Q: What does r2SCAN+SOC give for CuGeLa [P-6m2]?
A: The enthalpy of formation is -0.7 eV atom⁻¹.

Q: What does GGA-PBEsol give for Co2SbSiY [I4mm]?
A: The enthalpy of formation is -0.7 eV atom⁻¹.

Q: What does r²SCAN give for LaSc2Ga2N5 [R-3m]?
A: The enthalpy of formation is -1.1 eV atom⁻¹.

Q: What does PET-OMAD-S (machine-learned potential) give for ordered PbSe1.5S0.5 [Fmm2]?
A: The enthalpy of formation is -0.3 eV atom⁻¹.

Q: What does GGA-PBEsol give for Ag2F5Sc [Immm]?
A: The enthalpy of formation is -2.4 eV atom⁻¹.

Q: What does r2SCAN+D3(BJ)-ATM give for GaLa5 [Cmmm]?
A: The enthalpy of formation is -0.2 eV atom⁻¹.

Task: estimate the GGA-PBEsol result for CdCr4MnSe8 [F-43m].
Answer: enthalpy of formation -0.5 eV atom⁻¹

Q: What does r²SCAN give for AgGeInO4 [I-4]?
A: The enthalpy of formation is -1.4 eV atom⁻¹.

Q: What does r2SCAN+rVV10 give for AlIr2Si [Fm-3m]?
A: The enthalpy of formation is -0.6 eV atom⁻¹.

Task: estimate the HSE result for CaCrOSe [Pmn21] (remark: doubtful: it relaxed to a cell whose proportions differ from the given one's by over 8%).
Answer: enthalpy of formation -1.8 eV atom⁻¹

Q: What does LDA give for CuGaSe3Zn [Cm]?
A: The enthalpy of formation is -0.5 eV atom⁻¹.

Task: estimate the TM result for Al4CuPtZr2 [Amm2] (remark: doubtful: it includes the strain energy of another functional's geometry).
Answer: enthalpy of formation -0.6 eV atom⁻¹

Task: estimate the BLYP result for AlAuTiZn [Pmmm].
Answer: enthalpy of formation -0.4 eV atom⁻¹

Q: What does LDA give for RuPdGe2 [P4/mmm]?
A: The enthalpy of formation is -0.2 eV atom⁻¹.

Task: estimate the HSE result for Cu3Pt4 [R3].
Answer: enthalpy of formation -0.2 eV atom⁻¹

Task: estimate the TM result for Al2W [Cmcm] (remark: doubtful: it includes the strain energy of another functional's geometry).
Answer: enthalpy of formation -0.1 eV atom⁻¹

Q: What does GGA-PBEsol give for CuGeLaY [Amm2]?
A: The enthalpy of formation is -0.5 eV atom⁻¹.

Q: What does r²SCAN give for ordered MgSe0.5Te0.5 [P3m1]?
A: The enthalpy of formation is -1.2 eV atom⁻¹.

Task: estimate the r²SCAN result for BaMgRb2Sb2 [P-4m2].
Answer: enthalpy of formation -0.7 eV atom⁻¹

Q: What does RPA@PBEsol give for MnRhTe [F-43m] (remark: doubtful: it includes the strain energy of another functional's geometry)?
A: The enthalpy of formation is -0.4 eV atom⁻¹.

Q: What does r²SCAN give for NiAs-type chromium monotelluride [P63/mmc]?
A: The enthalpy of formation is -0.4 eV atom⁻¹.

Q: What does GGA-PBEsol give for BCSc4 [P2/m]?
A: The enthalpy of formation is -0.2 eV atom⁻¹.

Q: What does GGA-PBEsol give for Fe3O5Sr2 [Cmmm] (remark: doubtful)?
A: The enthalpy of formation is -1.8 eV atom⁻¹.

Task: estimate the GGA-PBEsol result for AgCuV2O4 [P-6m2].
Answer: enthalpy of formation -1.6 eV atom⁻¹

Q: What does optB88-vdW give for ordered Sc0.5In0.5N [R3m]?
A: The enthalpy of formation is -0.9 eV atom⁻¹.

Q: What does r2SCAN+SOC give for Ba2Ga2SrZn2 [R-3m] (remark: doubtful: it includes the strain energy of another functional's geometry)?
A: The enthalpy of formation is -0.4 eV atom⁻¹.

Q: What does HSE give for CuPdTi [I4mm] (remark: doubtful: it includes the strain energy of another functional's geometry)?
A: The enthalpy of formation is -0.5 eV atom⁻¹.

Task: estimate the r²SCAN result for AsCu3Se4 [P-43m].
Answer: enthalpy of formation -0.2 eV atom⁻¹
When AsCu3Se4 (I-42m) is measured, the formation enthalpy is -157.2 kJ/mol, or -0.2037 eV/atom (298 K, EMF).

Task: estimate the r²SCAN result for Cd4MgS2Te3 [Cm].
Answer: enthalpy of formation -0.8 eV atom⁻¹

Q: What does OFR2 give for Ba2Ni3 [P-3m1]?
A: The enthalpy of formation is -0.1 eV atom⁻¹.

Q: What does MACE-MPA-0 (machine-learned potential) give for In2NbO8Ta [P2]?
A: The enthalpy of formation is -2.4 eV atom⁻¹.

Task: estimate the r2SCAN-L result for Hg3Se5TeZn3 [P3m1].
Answer: enthalpy of formation -0.4 eV atom⁻¹